Calculated properties

## NiCo₂₈ [I4̄3m, #217]
r2SCAN results
elastic constant C11: 354 GPa
elastic constant C12: 150 GPa
elastic constant C44: 53.5 GPa

## Fe₂La₃Si₄ [C2/m, #12]
r2SCAN results
elastic constant C11: 128 GPa
elastic constant C12: 67.7 GPa
elastic constant C13: 30.7 GPa
elastic constant C22: 140 GPa
elastic constant C23: 35.6 GPa
elastic constant C33: 161 GPa

## LaCaSr₂Te₄ [P2/m, #10]
r2SCAN+rVV10 results
elastic constant C44: 38.1 GPa
elastic constant C55: 37.0 GPa
elastic constant C66: 27.0 GPa
elastic constant C15: -14.6 GPa
elastic constant C25: 15.3 GPa
elastic constant C35: -0.1 GPa

## Ni₂Y₂Si [C2/c, #15]
r2SCAN results
elastic constant C44: 37.4 GPa
elastic constant C55: 46.7 GPa
elastic constant C66: 42.8 GPa
elastic constant C15: -9.0 GPa
elastic constant C25: 4.5 GPa
elastic constant C35: -19.0 GPa

## InSc₂Te₄ [Cmcm, #63]
r2SCAN+rVV10 results
elastic constant C44: 23.0 GPa
elastic constant C55: 9.3 GPa
elastic constant C66: 29.8 GPa

## C14H22Cu3O16S2 [P-1]
r2SCAN+rVV10 results
elastic constant C45: 4.0 GPa
elastic constant C46: 1.5 GPa
elastic constant C56: 3.1 GPa

## PaYBa₂O₆ [C2/m, #12]
r2SCAN results
elastic constant C11: 210 GPa
elastic constant C12: 74.4 GPa
elastic constant C13: 93.7 GPa
elastic constant C22: 200 GPa
elastic constant C23: 84.1 GPa
elastic constant C33: 215 GPa

## PtTb₇I₁₂ [R3̄, #148]
r2SCAN+rVV10 results
elastic constant C11: 46.9 GPa
elastic constant C12: 13.9 GPa
elastic constant C13: 14.2 GPa
elastic constant C33: 42.7 GPa
elastic constant C44: 16.2 GPa
elastic constant C14: 3.5 GPa